According to PBEsol, ZnCu3Ca4 (Pmm2, no. 25) has a mean density of states in a window of roughly ±0.4 eV centred on E_F of 0.608 states/eV per atom.